Crystal  Symmetry  Theory  Volume [Å³ per atom]
Li5Fe3O8  P2/m  r²SCAN+U  8.7
triclinic H₃Br₄O₂Cl  P1, No. 1  optB86b-vdW  22.7
triclinic B₃SeS₄  P1, No. 1  HSE06+D3  20.6
tetragonal Bi₂InPd₂  P4/mmm, No. 123  r²SCAN  22.3
cubic LuLiRb₂F₆  Fm3̄m, No. 225  r²SCAN  15.2
cubic NiCoMnLi  F4̄3m, No. 216  PBE  11.0
trigonal CuLi₆Si₂  P3m1, No. 156  PBE  13.6
orthorhombic NbLu₂LiO₆  Pmn2₁, No. 31  HSE06  12.8